1. non-crystalline InGaZnO4 formed by cooling at 270 kelvin per picosecond, Ga atom (bonded to 5 O; 3.78 Å from the defect) at an O vacancy holding one H (charge +1; as H on metal; the missing O was bonded to 2 In and 2 Ga; nearest metals Ga at 1.9 Å, In at 2.2 Å, Ga at 2.6 Å, In at 2.8 Å and In at 3.5 Å): DFT (r2SCAN) (remark: not checked against measurements; a learned potential made the glass; without the cell's charged background, about 0.2 eV higher per unit of positive charge; with the core hole its sign may differ) initial-state Ga 1s binding energy relative to the average for gallium in the defect-free film -0.14 eV, Ga 1s binding energy shift in the initial-state approximation, relative to the same atom without the defect -0.28 eV